{"compound": "Mo4Te7S", "space_group": "Cm", "method": "DFT (LDA)", "orientationally averaged effective hole mass (harmonic average) [m_0]": 3.009}
{"compound": "monoclinic TaIrO4", "space_group": "P21/c", "system": "at 10 GPa", "method": "r2SCAN+D3(BJ)-ATM", "remark": "doubtful", "orientationally averaged effective hole mass (harmonic average) [m_0]": 1.126}